Q: What does r2SCAN+rVV10//rev-vdW-DF2 give for the surface reaction CCHCHC(O)CHC_ads → CHCHC_ads + CCHCO_ads over Ru(10-15) (remark: the same calculation in rev-vdW-DF2 missed its lab check)?
A: The activation energy (E_a) relative to the adsorbed reactant state is 0.56 eV.

Task: estimate the rev-vdW-DF2 result for the reaction Mo((CH3)3CN)2(N(CH3)2)2* → Mo((CH3)3CN)(N(CH3)2)2* + (CH3)3CN* on Mo(110) precovered with 4.6 H per nm² (supercell area of 1.75 nm²) (remark: this method missed its lab check on clean surfaces' barriers).
Answer: activation energy (E_a) relative to the adsorbed reactant state 0.51 eV, TS energy vs. gas-phase reactant -4.09 eV and transition-state energy relative to that on the clean surface, both referenced to the gas phase 0.13 eV

Q: What does r2SCAN+rVV10//rev-vdW-DF2 give for the reaction Rh(MeCp)(chd)* → Rh(chd)* + (MeCp)* on Rh(111) (chd: 1,3-cyclohexadiene) (remark: the same calculation in rev-vdW-DF2 missed its lab check; the path may rise further; only an estimate, as no saddle converged; the slab's lower magnetic state isn't used)?
A: The activation energy (E_a) relative to the adsorbed reactant state is 0.36 eV and the TS energy vs. gas-phase reactant is -1.37 eV.